Calculated properties

BaCd11 in I41/amd, no. 141, r2SCAN structure / PBEsol + Boltzmann transport with a constant mean free path (remark: not checked against measurements) / three-axis-averaged transverse orbital Δρ/ρ(0) at Bℓ = 100 T nm (ℓ the mean free path): 5.3 % / three-axis-averaged transverse orbital Δρ/ρ(0) at Bℓ = 1000 T nm (ℓ the mean free path): 79 % / relative resistivity change from orbital motion in a longitudinal magnetic field, averaged over three axes at Bℓ = 100 T nm: 2.7 % / relative resistivity change from orbital motion in a longitudinal magnetic field, averaged over three axes at Bℓ = 1000 T nm: 26 %
Cs4Au7Sn2 in R-3m, no. 166, r2SCAN structure / r²SCAN + spin-orbit coupling + Boltzmann transport with a constant mean free path (remark: not checked against measurements) / three-axis-averaged transverse orbital Δρ/ρ(0) at Bℓ = 100 T nm (ℓ the mean free path): 1.0 % / three-axis-averaged transverse orbital Δρ/ρ(0) at Bℓ = 1000 T nm (ℓ the mean free path): 32 % / relative resistivity change from orbital motion in a longitudinal magnetic field, averaged over three axes at Bℓ = 100 T nm: 0.79 % / relative resistivity change from orbital motion in a longitudinal magnetic field, averaged over three axes at Bℓ = 1000 T nm: 27 %
Ca4Ni4Ge3 in Cmcm, no. 63, r2SCAN structure, axes a < b < c / r²SCAN + Boltzmann transport with a constant mean free path (remark: not checked against measurements) / three-axis-averaged transverse orbital Δρ/ρ(0) at Bℓ = 100 T nm (ℓ the mean free path): 4.0 % / three-axis-averaged transverse orbital Δρ/ρ(0) at Bℓ = 1000 T nm (ℓ the mean free path): 80 % / relative resistivity change from orbital motion in a longitudinal magnetic field, averaged over three axes at Bℓ = 100 T nm: 3.1 % / relative resistivity change from orbital motion in a longitudinal magnetic field, averaged over three axes at Bℓ = 1000 T nm: 36 %
CsCl-type SrCd, r2SCAN structure / LAK + Boltzmann transport with a constant mean free path (remark: not checked against measurements) / three-axis-averaged transverse orbital Δρ/ρ(0) at Bℓ = 100 T nm (ℓ the mean free path): 1.5 % / three-axis-averaged transverse orbital Δρ/ρ(0) at Bℓ = 1000 T nm (ℓ the mean free path): 31 % / relative resistivity change from orbital motion in a longitudinal magnetic field, averaged over three axes at Bℓ = 100 T nm: 0.38 % / relative resistivity change from orbital motion in a longitudinal magnetic field, averaged over three axes at Bℓ = 1000 T nm: 6.8 %
Pd5As in C2/m, no. 12, r2SCAN structure, axes a < b < c / LAK + Boltzmann transport with a constant mean free path (remark: not checked against measurements) / three-axis-averaged transverse orbital Δρ/ρ(0) at Bℓ = 100 T nm (ℓ the mean free path): 2.0 % / three-axis-averaged transverse orbital Δρ/ρ(0) at Bℓ = 1000 T nm (ℓ the mean free path): 49 % / relative resistivity change from orbital motion in a longitudinal magnetic field, averaged over three axes at Bℓ = 100 T nm: 1.2 % / relative resistivity change from orbital motion in a longitudinal magnetic field, averaged over three axes at Bℓ = 1000 T nm: 28 %
Pt5ZnAs in P4/mmm, no. 123, r2SCAN structure / HSE06 + Boltzmann transport with a constant mean free path (remark: not checked against measurements) / three-axis-averaged transverse orbital Δρ/ρ(0) at Bℓ = 100 T nm (ℓ the mean free path): 1.4 % / three-axis-averaged transverse orbital Δρ/ρ(0) at Bℓ = 1000 T nm (ℓ the mean free path): 35 % / relative resistivity change from orbital motion in a longitudinal magnetic field, averaged over three axes at Bℓ = 100 T nm: 0.51 % / relative resistivity change from orbital motion in a longitudinal magnetic field, averaged over three axes at Bℓ = 1000 T nm: 13 %
LuRh in Pm-3m, no. 221, r2SCAN structure / HSE06 + Boltzmann transport with a constant mean free path (remark: not checked against measurements) / three-axis-averaged transverse orbital Δρ/ρ(0) at Bℓ = 100 T nm (ℓ the mean free path): 3.4 % / three-axis-averaged transverse orbital Δρ/ρ(0) at Bℓ = 1000 T nm (ℓ the mean free path): 64 % / relative resistivity change from orbital motion in a longitudinal magnetic field, averaged over three axes at Bℓ = 100 T nm: 0.29 % / relative resistivity change from orbital motion in a longitudinal magnetic field, averaged over three axes at Bℓ = 1000 T nm: 3.8 %
LuAu2 in I4/mmm, no. 139, r2SCAN structure / r²SCAN + spin-orbit coupling + Boltzmann transport with a constant mean free path (remark: not checked against measurements) / three-axis-averaged transverse orbital Δρ/ρ(0) at Bℓ = 100 T nm (ℓ the mean free path): 0.49 % / three-axis-averaged transverse orbital Δρ/ρ(0) at Bℓ = 1000 T nm (ℓ the mean free path): 19 % / relative resistivity change from orbital motion in a longitudinal magnetic field, averaged over three axes at Bℓ = 100 T nm: 0.26 % / relative resistivity change from orbital motion in a longitudinal magnetic field, averaged over three axes at Bℓ = 1000 T nm: 11 %
CuBe2 in Fd-3m, no. 227, r2SCAN structure / LAK + Boltzmann transport with a constant mean free path (remark: not checked against measurements) / three-axis-averaged transverse orbital Δρ/ρ(0) at Bℓ = 100 T nm (ℓ the mean free path): 1.3 % / three-axis-averaged transverse orbital Δρ/ρ(0) at Bℓ = 1000 T nm (ℓ the mean free path): 37 % / relative resistivity change from orbital motion in a longitudinal magnetic field, averaged over three axes at Bℓ = 100 T nm: 0.61 % / relative resistivity change from orbital motion in a longitudinal magnetic field, averaged over three axes at Bℓ = 1000 T nm: 9.8 %
TiPtSi in Pnma, no. 62, r2SCAN structure, axes b < a < c / r²SCAN + spin-orbit coupling + Boltzmann transport with a constant mean free path (remark: not checked against measurements) / three-axis-averaged transverse orbital Δρ/ρ(0) at Bℓ = 100 T nm (ℓ the mean free path): 4.3 % / three-axis-averaged transverse orbital Δρ/ρ(0) at Bℓ = 1000 T nm (ℓ the mean free path): 180 % / relative resistivity change from orbital motion in a longitudinal magnetic field, averaged over three axes at Bℓ = 100 T nm: 0.80 % / relative resistivity change from orbital motion in a longitudinal magnetic field, averaged over three axes at Bℓ = 1000 T nm: 13 %
alpha-V2C, r2SCAN structure, axes a < c < b / LAK + Boltzmann transport with a constant mean free path (remark: not checked against measurements) / three-axis-averaged transverse orbital Δρ/ρ(0) at Bℓ = 100 T nm (ℓ the mean free path): 1.9 % / three-axis-averaged transverse orbital Δρ/ρ(0) at Bℓ = 1000 T nm (ℓ the mean free path): 63 % / relative resistivity change from orbital motion in a longitudinal magnetic field, averaged over three axes at Bℓ = 100 T nm: 1.1 % / relative resistivity change from orbital motion in a longitudinal magnetic field, averaged over three axes at Bℓ = 1000 T nm: 30 %
La4C2Br5 in Immm, r2SCAN structure, axes a < b < c / LAK + Boltzmann transport with a constant mean free path (remark: not checked against measurements; without dispersion, so weakly bound layers or chains may lie too far apart) / three-axis-averaged transverse orbital Δρ/ρ(0) at Bℓ = 100 T nm (ℓ the mean free path): 0.77 % / three-axis-averaged transverse orbital Δρ/ρ(0) at Bℓ = 1000 T nm (ℓ the mean free path): 51 % / relative resistivity change from orbital motion in a longitudinal magnetic field, averaged over three axes at Bℓ = 100 T nm: 0.32 % / relative resistivity change from orbital motion in a longitudinal magnetic field, averaged over three axes at Bℓ = 1000 T nm: 8.9 %
CaPt2 in P63/mmc, no. 194, r2SCAN structure / PBEsol + Boltzmann transport with a constant mean free path (remark: not checked against measurements) / three-axis-averaged transverse orbital Δρ/ρ(0) at Bℓ = 100 T nm (ℓ the mean free path): 2.8 % / three-axis-averaged transverse orbital Δρ/ρ(0) at Bℓ = 1000 T nm (ℓ the mean free path): 78 % / relative resistivity change from orbital motion in a longitudinal magnetic field, averaged over three axes at Bℓ = 100 T nm: 1.3 % / relative resistivity change from orbital motion in a longitudinal magnetic field, averaged over three axes at Bℓ = 1000 T nm: 19 %
BaCdGe in P63/mmc, no. 194, r2SCAN structure / PBEsol + Boltzmann transport with a constant mean free path (remark: not checked against measurements) / three-axis-averaged transverse orbital Δρ/ρ(0) at Bℓ = 100 T nm (ℓ the mean free path): 2.1 % / three-axis-averaged transverse orbital Δρ/ρ(0) at Bℓ = 1000 T nm (ℓ the mean free path): 100 % / relative resistivity change from orbital motion in a longitudinal magnetic field, averaged over three axes at Bℓ = 100 T nm: 0.13 % / relative resistivity change from orbital motion in a longitudinal magnetic field, averaged over three axes at Bℓ = 1000 T nm: 2.7 %
CoGa3 in P42/mnm, r2SCAN structure / PBEsol + Boltzmann transport with a constant mean free path (remark: not checked against measurements) / three-axis-averaged transverse orbital Δρ/ρ(0) at Bℓ = 100 T nm (ℓ the mean free path): 2.3 % / three-axis-averaged transverse orbital Δρ/ρ(0) at Bℓ = 1000 T nm (ℓ the mean free path): 71 % / relative resistivity change from orbital motion in a longitudinal magnetic field, averaged over three axes at Bℓ = 100 T nm: 1.8 % / relative resistivity change from orbital motion in a longitudinal magnetic field, averaged over three axes at Bℓ = 1000 T nm: 38 %
LaPd2In in P63/mmc, no. 194, r2SCAN structure / HSE06 + Boltzmann transport with a constant mean free path (remark: not checked against measurements) / three-axis-averaged transverse orbital Δρ/ρ(0) at Bℓ = 100 T nm (ℓ the mean free path): 2.5 % / three-axis-averaged transverse orbital Δρ/ρ(0) at Bℓ = 1000 T nm (ℓ the mean free path): 42 % / relative resistivity change from orbital motion in a longitudinal magnetic field, averaged over three axes at Bℓ = 100 T nm: 1.5 % / relative resistivity change from orbital motion in a longitudinal magnetic field, averaged over three axes at Bℓ = 1000 T nm: 18 %
LaGaBi2 in P6/mmm, no. 191, r2SCAN structure / r²SCAN + spin-orbit coupling + Boltzmann transport with a constant mean free path (remark: not checked against measurements; without dispersion, so weakly bound layers or chains may lie too far apart) / three-axis-averaged transverse orbital Δρ/ρ(0) at Bℓ = 100 T nm (ℓ the mean free path): 7.6 % / three-axis-averaged transverse orbital Δρ/ρ(0) at Bℓ = 1000 T nm (ℓ the mean free path): 150 % / relative resistivity change from orbital motion in a longitudinal magnetic field, averaged over three axes at Bℓ = 100 T nm: 4.1 % / relative resistivity change from orbital motion in a longitudinal magnetic field, averaged over three axes at Bℓ = 1000 T nm: 52 %
NaAuGe in Imm2, no. 44, r2SCAN structure, axes a < b < c / r²SCAN + spin-orbit coupling + Boltzmann transport with a constant mean free path (remark: not checked against measurements) / three-axis-averaged transverse orbital Δρ/ρ(0) at Bℓ = 100 T nm (ℓ the mean free path): 0.85 % / three-axis-averaged transverse orbital Δρ/ρ(0) at Bℓ = 1000 T nm (ℓ the mean free path): 28 % / relative resistivity change from orbital motion in a longitudinal magnetic field, averaged over three axes at Bℓ = 100 T nm: 0.43 % / relative resistivity change from orbital motion in a longitudinal magnetic field, averaged over three axes at Bℓ = 1000 T nm: 16 %
Hf5NiSn3 in P63/mcm, r2SCAN structure / HSE06 + Boltzmann transport with a constant mean free path (remark: not checked against measurements) / three-axis-averaged transverse orbital Δρ/ρ(0) at Bℓ = 100 T nm (ℓ the mean free path): 3.8 % / three-axis-averaged transverse orbital Δρ/ρ(0) at Bℓ = 1000 T nm (ℓ the mean free path): 87 % / relative resistivity change from orbital motion in a longitudinal magnetic field, averaged over three axes at Bℓ = 100 T nm: 1.9 % / relative resistivity change from orbital motion in a longitudinal magnetic field, averaged over three axes at Bℓ = 1000 T nm: 33 %
KAu3Sn3 in Pmmn, no. 59, r2SCAN structure, axes a < b < c / LAK + Boltzmann transport with a constant mean free path (remark: not checked against measurements) / three-axis-averaged transverse orbital Δρ/ρ(0) at Bℓ = 100 T nm (ℓ the mean free path): 2.8 % / three-axis-averaged transverse orbital Δρ/ρ(0) at Bℓ = 1000 T nm (ℓ the mean free path): 60 % / relative resistivity change from orbital motion in a longitudinal magnetic field, averaged over three axes at Bℓ = 100 T nm: 1.5 % / relative resistivity change from orbital motion in a longitudinal magnetic field, averaged over three axes at Bℓ = 1000 T nm: 26 %
ScGe2 in Cmcm, no. 63, r2SCAN structure, axes c < a < b / PBEsol + Boltzmann transport with a constant mean free path (remark: not checked against measurements) / three-axis-averaged transverse orbital Δρ/ρ(0) at Bℓ = 100 T nm (ℓ the mean free path): 1.7 % / three-axis-averaged transverse orbital Δρ/ρ(0) at Bℓ = 1000 T nm (ℓ the mean free path): 39 % / relative resistivity change from orbital motion in a longitudinal magnetic field, averaged over three axes at Bℓ = 100 T nm: 0.84 % / relative resistivity change from orbital motion in a longitudinal magnetic field, averaged over three axes at Bℓ = 1000 T nm: 18 %
CaRu2P2 in I4/mmm, no. 139, r2SCAN structure / r²SCAN + Boltzmann transport with a constant mean free path (remark: not checked against measurements) / three-axis-averaged transverse orbital Δρ/ρ(0) at Bℓ = 100 T nm (ℓ the mean free path): 0.36 % / three-axis-averaged transverse orbital Δρ/ρ(0) at Bℓ = 1000 T nm (ℓ the mean free path): 15 % / relative resistivity change from orbital motion in a longitudinal magnetic field, averaged over three axes at Bℓ = 100 T nm: 0.14 % / relative resistivity change from orbital motion in a longitudinal magnetic field, averaged over three axes at Bℓ = 1000 T nm: 5.7 %
CaPtSb in Pnma, r2SCAN structure, axes b < a < c / PBEsol + Boltzmann transport with a constant mean free path (remark: not checked against measurements) / three-axis-averaged transverse orbital Δρ/ρ(0) at Bℓ = 100 T nm (ℓ the mean free path): 2.0 % / three-axis-averaged transverse orbital Δρ/ρ(0) at Bℓ = 1000 T nm (ℓ the mean free path): 48 % / relative resistivity change from orbital motion in a longitudinal magnetic field, averaged over three axes at Bℓ = 100 T nm: 0.94 % / relative resistivity change from orbital motion in a longitudinal magnetic field, averaged over three axes at Bℓ = 1000 T nm: 22 %
LiRhSn4 in I4/mcm, no. 140, r2SCAN structure / r²SCAN + Boltzmann transport with a constant mean free path (remark: not checked against measurements) / three-axis-averaged transverse orbital Δρ/ρ(0) at Bℓ = 100 T nm (ℓ the mean free path): 5.4 % / three-axis-averaged transverse orbital Δρ/ρ(0) at Bℓ = 1000 T nm (ℓ the mean free path): 140 % / relative resistivity change from orbital motion in a longitudinal magnetic field, averaged over three axes at Bℓ = 100 T nm: 2.9 % / relative resistivity change from orbital motion in a longitudinal magnetic field, averaged over three axes at Bℓ = 1000 T nm: 33 %
skutterudite BaPt4Ge12, r2SCAN structure / r²SCAN + spin-orbit coupling + Boltzmann transport with a constant mean free path (remark: not checked against measurements) / three-axis-averaged transverse orbital Δρ/ρ(0) at Bℓ = 100 T nm (ℓ the mean free path): 3.5 % / three-axis-averaged transverse orbital Δρ/ρ(0) at Bℓ = 1000 T nm (ℓ the mean free path): 94 % / relative resistivity change from orbital motion in a longitudinal magnetic field, averaged over three axes at Bℓ = 100 T nm: 1.6 % / relative resistivity change from orbital motion in a longitudinal magnetic field, averaged over three axes at Bℓ = 1000 T nm: 31 %
CaGe in Cmcm, no. 63, r2SCAN structure, axes c < a < b / r²SCAN + Boltzmann transport with a constant mean free path (remark: not checked against measurements) / three-axis-averaged transverse orbital Δρ/ρ(0) at Bℓ = 100 T nm (ℓ the mean free path): 0.60 % / three-axis-averaged transverse orbital Δρ/ρ(0) at Bℓ = 1000 T nm (ℓ the mean free path): 31 % / relative resistivity change from orbital motion in a longitudinal magnetic field, averaged over three axes at Bℓ = 100 T nm: 0.20 % / relative resistivity change from orbital motion in a longitudinal magnetic field, averaged over three axes at Bℓ = 1000 T nm: 5.9 %
Sc2RuSi2 in C2/m, no. 12, r2SCAN structure, axes b < c < a / HSE06 + Boltzmann transport with a constant mean free path (remark: not checked against measurements) / three-axis-averaged transverse orbital Δρ/ρ(0) at Bℓ = 100 T nm (ℓ the mean free path): 2.3 % / three-axis-averaged transverse orbital Δρ/ρ(0) at Bℓ = 1000 T nm (ℓ the mean free path): 75 % / relative resistivity change from orbital motion in a longitudinal magnetic field, averaged over three axes at Bℓ = 100 T nm: 1.2 % / relative resistivity change from orbital motion in a longitudinal magnetic field, averaged over three axes at Bℓ = 1000 T nm: 28 %
Sc3PbB in Pm-3m, r2SCAN structure / PBEsol + Boltzmann transport with a constant mean free path (remark: not checked against measurements) / three-axis-averaged transverse orbital Δρ/ρ(0) at Bℓ = 100 T nm (ℓ the mean free path): 7.6 % / three-axis-averaged transverse orbital Δρ/ρ(0) at Bℓ = 1000 T nm (ℓ the mean free path): 150 % / relative resistivity change from orbital motion in a longitudinal magnetic field, averaged over three axes at Bℓ = 100 T nm: 4.4 % / relative resistivity change from orbital motion in a longitudinal magnetic field, averaged over three axes at Bℓ = 1000 T nm: 42 %
Li2AuGa in F-43m, no. 216, r2SCAN structure / HSE06 + Boltzmann transport with a constant mean free path (remark: not checked against measurements) / three-axis-averaged transverse orbital Δρ/ρ(0) at Bℓ = 100 T nm (ℓ the mean free path): 0.38 % / three-axis-averaged transverse orbital Δρ/ρ(0) at Bℓ = 1000 T nm (ℓ the mean free path): 15 % / relative resistivity change from orbital motion in a longitudinal magnetic field, averaged over three axes at Bℓ = 100 T nm: 0.29 % / relative resistivity change from orbital motion in a longitudinal magnetic field, averaged over three axes at Bℓ = 1000 T nm: 9.0 %
YPdGa2 in Cmcm, no. 63, r2SCAN structure, axes a < c < b / r²SCAN + spin-orbit coupling + Boltzmann transport with a constant mean free path (remark: not checked against measurements) / three-axis-averaged transverse orbital Δρ/ρ(0) at Bℓ = 100 T nm (ℓ the mean free path): 1.3 % / three-axis-averaged transverse orbital Δρ/ρ(0) at Bℓ = 1000 T nm (ℓ the mean free path): 31 % / relative resistivity change from orbital motion in a longitudinal magnetic field, averaged over three axes at Bℓ = 100 T nm: 0.27 % / relative resistivity change from orbital motion in a longitudinal magnetic field, averaged over three axes at Bℓ = 1000 T nm: 8.0 %
Li2AgSn2 in I41/amd, r2SCAN structure / r²SCAN + spin-orbit coupling + Boltzmann transport with a constant mean free path (remark: not checked against measurements) / three-axis-averaged transverse orbital Δρ/ρ(0) at Bℓ = 100 T nm (ℓ the mean free path): 1.4 % / three-axis-averaged transverse orbital Δρ/ρ(0) at Bℓ = 1000 T nm (ℓ the mean free path): 41 % / relative resistivity change from orbital motion in a longitudinal magnetic field, averaged over three axes at Bℓ = 100 T nm: 0.48 % / relative resistivity change from orbital motion in a longitudinal magnetic field, averaged over three axes at Bℓ = 1000 T nm: 9.4 %
CsTe2O6 in Fd-3m, no. 227, r2SCAN structure / HSE06 + Boltzmann transport with a constant mean free path (remark: not checked against measurements; its Fermi surface is small, so slight doping could change this greatly) / three-axis-averaged transverse orbital Δρ/ρ(0) at Bℓ = 100 T nm (ℓ the mean free path): 9.7 % / three-axis-averaged transverse orbital Δρ/ρ(0) at Bℓ = 1000 T nm (ℓ the mean free path): 320 % / relative resistivity change from orbital motion in a longitudinal magnetic field, averaged over three axes at Bℓ = 100 T nm: 1.1 % / relative resistivity change from orbital motion in a longitudinal magnetic field, averaged over three axes at Bℓ = 1000 T nm: 9.9 %